{"compound": "breaking of the Ge-Si bond in a cluster model of SiGe, Ge(SiH3)F2-SiH3, on reaction with OH⁻ in the aqueous phase", "system": "3 additional explicit water molecules, 1 M etchant, associative mechanism", "method": "ωB97M-V/C-PCM//B3LYP-D4", "remark": "this method missed its lab check; the change with temperature is unreliable; ωB97M-V's barriers for Ge and SiGe are far above those from measured etch rates", "log10 k (Eyring, per bond, k in s⁻¹, 80 °C, 1 M etchant)": -4.4}